(11-20)-oriented CdIn4As4Se surface [R3m], film 8.6 angstroms in thickness
functional: PBEsol
VBM depth below vacuum: 5.04 eV